{"formula": "hafnon (HfSiO₄)", "case": "interstitial Au (Auᵢ) diffusion, path: the lowest for long-range travel along one line, charge +1", "xc": "HSE06", "remark": "not checked against measurements", "migration barrier Em [eV]": 0.15, "activation volume for migration (positive when the barrier increases with pressure) [Å3]": -0.2, "dE_m/dε for in-plane biaxial strain, (001) plane (ε > 0 in tension) [meV/%]": -11, "dE_m/dε (uniaxial stress ∥ [100], tensile ε > 0) [meV/%]": -5}
{"formula": "MoSi2", "sg": "I4/mmm", "case": "Mg migration by the interstitial mechanism", "xc": "PBEsol on r2SCAN geometries", "remark": "not checked against measurements", "migration barrier within the (001) plane [eV]": 1.95, "upper bound on the migration barrier for three-dimensional diffusion [eV]": 3.67}
{"formula": "TiSi", "sg": "#62", "case": "Be diffusion via vacancies, substituting for Si, with an Si vacancy partner, cell setting b < c < a", "xc": "PBEsol on r2SCAN geometries", "remark": "not checked against measurements; activation energies built on it missed their lab check", "diffusion barrier along [010] [eV]": 2.71, "upper bound on the migration barrier for three-dimensional diffusion [eV]": 3.26, "E_saddle,max (solute hops) − E_min (solute–vacancy pair) [eV]": 1.40}
{"formula": "diffusion of the pair of substitutional In and a vacancy on Ni sites along the Σ5 (310)[001] symmetric tilt grain boundary in CsCl-type NiAl", "xc": "PBEsol", "remark": "not checked against measurements; a lower path may exist", "migration energy barrier in the [001] direction [eV]": 2.11, "lowest activation energy for migration along the boundary minus that in the bulk [eV]": -0.50, "migration barrier in the easiest direction minus the bulk's, plus the segregation energy [eV]": -3.10}
{"formula": "Ni2Si", "sg": "Pnma", "case": "Zn migration by the vacancy mechanism, on Ni's site, paired with a vacancy of Ni, axes b < a < c", "xc": "r2SCAN", "remark": "not checked against measurements; activation energies built on it missed their lab check", "diffusion barrier along [010] [eV]": 1.22, "upper bound on the migration barrier for three-dimensional diffusion [eV]": 1.40, "E_saddle,max (solute hops) − E_min (solute–vacancy pair) [eV]": 1.17}
{"formula": "Ta₂AlC", "sg": "#194", "case": "interstitial Au (Auᵢ) diffusion", "xc": "RPBE on r2SCAN geometries", "remark": "not checked against measurements", "migration barrier within the (001) plane [eV]": 0.32, "upper bound on the migration barrier for three-dimensional diffusion [eV]": 11.02, "solution energy at the highest saddle point, relative to bulk Au [eV]": 1.69}
{"formula": "TaN", "sg": "#187", "case": "Mn diffusion via vacancies, occupying the N lattice site, associated with a missing N atom", "xc": "RPBE on r2SCAN geometries", "remark": "not checked against measurements; activation energies built on it missed their lab check", "migration barrier within the (001) plane [eV]": 3.69, "E_saddle,max (solute hops) − E_min (solute–vacancy pair) [eV]": 2.74}
{"formula": "MoC", "sg": "#187", "case": "Hf diffusion via vacancies, occupying the Mo lattice site, associated with a missing Mo atom", "xc": "RPBE on r2SCAN geometries", "remark": "not checked against measurements; activation energies built on it missed their lab check", "migration barrier within the (001) plane [eV]": 2.94, "upper bound on the migration barrier for three-dimensional diffusion [eV]": 3.02, "E_saddle,max (solute hops) − E_min (solute–vacancy pair) [eV]": 1.68}
{"formula": "WC", "sg": "#187", "case": "interstitial Zn (Znᵢ) diffusion", "xc": "optB86b-vdW on r2SCAN geometries", "remark": "not checked against measurements", "migration barrier within the (001) plane [eV]": 2.85, "upper bound on the migration barrier for three-dimensional diffusion [eV]": 5.48, "solution energy at the highest saddle point, relative to bulk Zn [eV]": 10.24}
{"formula": "PtAl₂", "sg": "#225", "case": "K diffusion via vacancies, occupying the Al lattice site, associated with a missing Al atom", "xc": "optB86b-vdW on r2SCAN geometries", "remark": "not checked against measurements; activation energies built on it missed their lab check", "3D migration barrier [eV]": 1.55}
{"formula": "Ta", "sg": "#229", "case": "interstitial Rh (Rhᵢ) diffusion", "xc": "RPBE on r2SCAN geometries", "remark": "not checked against measurements; activation energies built on it missed their lab check", "diffusion barrier along [010] [eV]": 0.06, "3D migration barrier [eV]": 0.06}
{"formula": "ZrSi₂", "sg": "#63", "case": "La diffusion via vacancies, substitutional on the Si site, bound to V_Si, lattice parameters c < a < b", "xc": "RPBE on r2SCAN geometries", "remark": "not checked against measurements; activation energies built on it missed their lab check", "diffusion barrier along [100] [eV]": 2.04, "upper estimate of the hopping barrier for two-dimensional migration within the (010) plane [eV]": 2.14, "upper bound on the migration barrier for three-dimensional diffusion [eV]": 3.52}
{"formula": "HfN", "sg": "#225", "case": "Cd diffusion via vacancies, occupying the N lattice site, associated with a missing N atom", "xc": "optB86b-vdW on r2SCAN geometries", "remark": "not checked against measurements; activation energies built on it missed their lab check", "3D migration barrier [eV]": 3.23, "E_saddle,max (solute hops) − E_min (solute–vacancy pair) [eV]": 2.84}
{"formula": "ScAl", "sg": "Pm-3m", "case": "Sn migration by the vacancy mechanism, starting from Sn on Sc's site and a vacancy of Sc, whose lowest pair has Sn moved to Al's site", "xc": "RPBE on r2SCAN geometries", "remark": "not checked against measurements; the whole cell distorts, so it may depend on the cell's size; an upper bound; activation energies built on it missed their lab check", "3D migration barrier [eV]": 1.33, "E_saddle,max (solute hops) − E_min (solute–vacancy pair) [eV]": 1.21}
{"formula": "diffusion of the pair of substitutional Ta and a vacancy on Si sites in bulk C11b WSi2", "xc": "RPBE", "remark": "not checked against measurements", "migration activation energy [eV]": 1.32}
{"formula": "diffusion of the pair of substitutional Cl and a vacancy on Si sites along the (131) twin boundary in C54 TiSi2", "case": "with a the shortest axis and c the longest", "xc": "RPBE", "remark": "not checked against measurements", "migration energy barrier in the [101̄] direction [eV]": 1.80, "activation energy for in-plane migration normal to [101̄] [eV]": 2.21, "lowest activation energy for migration along the boundary minus that in the bulk [eV]": 0.67, "migration barrier in the easiest direction minus the bulk's, plus the segregation energy [eV]": -0.66}